| Formula | Space group | Theory | Remark | Density of states within about 0.2 eV of the Fermi level [states/eV per atom] |
|---|---|---|---|---|
| Ca-Ni-Cd-Ga compound Ca$_{2}$NiCd$_{3}$Ga$_{4}$ | No. 115 | HSE06 hybrid DFT | doubtful | 0.362 |